Computed values

e + Rh(SiH3)(CO) → SiH3 + Rh(CO)+ + 2e (dissociative ionization, gas phase) by CCSD(T)//ωB97X-D3(BJ) (remark: not checked against measurements; a large triples correction) → 0 K thermochemical threshold energy 10.84 eV
gas-phase dissociative ionization e⁻ + Pd(acac)2 → Pd(acac) + acac⁺ (rearranged) + 2 e⁻, acac: acetylacetonato by r²SCAN-D4//ωB97X-D3(BJ) (remark: not checked against measurements) → 0 K thermochemical threshold energy 12.22 eV
gas-phase dissociative electron attachment e⁻ + Ni(MeCp)H → Ni(MeCp) + H⁻ by r²SCAN-D4//ωB97X-D3(BJ) (remark: not checked against measurements) → 0 K thermochemical threshold energy 2.53 eV
the gas-phase dissociative ionization e⁻ + SiF3(OSiH3) → SiF3⁺ + SiH3O + 2 e⁻ by ωB97M-V//ωB97X-D3(BJ) (remark: not checked against measurements) → 0 K thermochemical threshold energy 15.19 eV
gas-phase dissociative electron attachment e⁻ + SiH2(OtBu) → SiH(OtBu)⁻ + H by r²SCAN-D4//ωB97X-D3(BJ) (remark: not checked against measurements) → 0 K thermochemical threshold energy 1.99 eV
the gas-phase dissociative electron attachment e⁻ + MoO2Cl → MoO2⁻ + Cl by ωB97M-V//ωB97X-D3(BJ) (remark: not checked against measurements) → 0 K thermochemical threshold energy 2.45 eV
the gas-phase dissociative ionization e⁻ + RuO2Br2 → RuOBr2⁺ + O + 2 e⁻ by r²SCAN-D4//ωB97X-D3(BJ) (remark: not checked against measurements) → 0 K thermochemical threshold energy 13.41 eV
the gas-phase dissociative ionization e⁻ + SiCl2(NHMe2) → SiCl2 + HNMe2⁺ + 2 e⁻ by ωB97M-V//ωB97X-D3(BJ) (remark: not checked against measurements) → 0 K thermochemical threshold energy 9.36 eV
the gas-phase dissociative ionization e⁻ + TiCl3(NH2) → TiCl2(NH2)⁺ + Cl + 2 e⁻ by PBE0-D3(BJ)//ωB97X-D3(BJ) (remark: not checked against measurements) → 0 K thermochemical threshold energy 12.05 eV
gas-phase negative ion formation via e⁻ + GaFI → GaI⁻ + F by ωB97M-V//ωB97X-D3(BJ) (remark: not checked against measurements) → 0 K thermochemical threshold energy 2.74 eV
dissociative electron ionisation of isolated GaH(OH)2 (products: GaH(OH), OH⁺, 2 e⁻) by B2GP-PLYP-D3(BJ)//ωB97X-D3(BJ) (remark: not checked against measurements) → 0 K thermochemical threshold energy 17.42 eV
gas-phase dissociative electron attachment e⁻ + CuCl(NCMe) → Cu(NCMe) + Cl⁻, NCMe: acetonitrile by ωB97M-V//ωB97X-D3(BJ) (remark: not checked against measurements) → 0 K thermochemical threshold energy 1.53 eV